DFT results

| Formula | Space group | System | measured | Theory | Remark | CBM effective mass [m_e] |
|---|---|---|---|---|---|---|
| CsZnP | P-6m2 | -2.4% uniaxial strain along [1-100] | - | mTASK | - | 0.38 |
| C2I4O2Pt2 | C2/c | -2.25% biaxial strain in the (001) plane | - | optB88-vdW | doubtful | 2.41 |
| C4H10Cl2N10Zn | C2/c | +3.6% biaxial strain in the (001) plane, other dimensions held | - | HSE06+D3 | doubtful: two programs disagree under rVV10 | 4.11 |
| KScTe2 | R-3m | - | - | hybrid DFT (HSE06) | - | 0.58 |
| gamma-tellurium dioxide | - | +1% [001] uniaxial strain | - | SG4 | - | 0.59 |
| 8H-zinc sulfide | - | - | ZnS (phase not stated): electron mass = 0.28 m_e (300 K) | DFT (LDA) | - | 0.16 |
| pyrite-type GeN2 | Pa-3 | (001)-plane biaxial strain: +0.5% | - | DFT-PBEsol | - | 0.50 |
| C6H2Al2Cl2O4 | P-1 | - | - | rVV10 | doubtful: two programs disagree under rVV10 | 2.29 |
| tin dioxide | Fd-3m | shear strain of +4.5% between the [110] and [001] directions | unstrained SnO2 (P42/mnm): electron mass = 0.3 m_e (density-of-states) | DFT (r2SCAN) | - | 0.34 |
| AlZn2SbO6 | R3 | keeping the ScZn2SbO6 lattice | - | hybrid DFT (HSE06) | - | 0.26 |
| C6H4FNO2 | P1 | at p = 2 GPa | - | rVV10 | - | 2.11 |
| Al3GaSe6 | Cm | - | - | hybrid DFT (HSE06) | doubtful | 0.40 |
| SnGe3Se3Te | Pm | - | - | DFT (r2SCAN) | doubtful | 0.50 |
| arsenic | R-3m | - | - | DFT (LDA) | - | 0.42 |
| SnSi5C6 | R3 | -2% uniaxial strain along [0001] | - | r2SCAN+rVV10 | - | 0.38 |
| C2BiO3 | C2/m | - | - | r2SCAN+rVV10 | doubtful | 2.47 |
| magnesium metaborate | I4/m | - | - | hybrid DFT (HSE06) | - | 0.64 |
| red lead | Pbam | -0.5% [100] uniaxial strain | - | optB88-vdW | - | 0.63 |
| silicon carbide | P3m1 | (11-20)-plane biaxial strain: +2% | unstrained SiC (alpha, wurtzite, P63mc): electron mass = 0.6 m_e (300 K) | optB88-vdW | - | 0.37 |
| tungstenite (tungsten disulfide) | P63/mmc | shear strain of +1.2% between the [11-20] and [1-100] directions | - | r2SCAN+D3(BJ) | doubtful | 0.54 |
| thortveitite-type zinc pyrovanadate | - | (001)-plane biaxial strain: -4.5% | - | DFT-PBEsol | doubtful: it relaxed to a cell whose proportions differ from the given one's by over 8% | 1.28 |
| cubic double perovskite strontium aluminum tantalate | - | (110)-plane biaxial strain: +1.5% | - | DFT (LDA) | - | 0.76 |
| Zn4SSe3 | Amm2 | -1.5% [010] uniaxial strain | - | DFT (r2SCAN) | - | 0.15 |
| MgZn6S6Se | R3m | at p = 1.5 GPa | - | DFT (r2SCAN) | - | 0.20 |